With DFT (PBE), we obtain for ZrHf₃CN₃ (space group #38) a mean distance from Zr to its 6 nearest neighbours of 2.317 Å.

Calculations on ordered Hf₀.₂₅Zr₀.₂₅Ti₀.₅O₂ (space group #3) with DFT (PBEsol) yield a mean distance from Zr to its 6 nearest neighbours of 2.076 Å and a mean distance from Hf to its 6 nearest neighbours of 2.058 Å.